First-principles data

- vanadium metal, slab cut parallel to the (110) plane, thickness: approx. 11 Å: PBEsol WF 5.03 eV
- Bi2InSbTe6, Zr substituting for Bi (site 1 of 2) in a sheet, 1 in 4: PBEsol (remark: doubtful) WF 4.56 eV